formula	system	theory	remark	internuclear distance of the fluorine-hafnium bond [angstrom]	fluorine–tantalum bond distance to the adsorbate [angstrom]
a-HfO2 (6.7 F/nm²)	surface F atom (bonded to Hf, and to Ta of the adsorbate; 2.0 Å below the adsorbate-free surface's top heavy atom) beside intact adsorbed TaCl5, adsorbed at a surface density of 0.84 × 10¹⁴ per cm²	r²SCAN+rVV10	one small patch, and a learned potential made the glass; the surface is metastable, as it has a lower form	2.21	2.04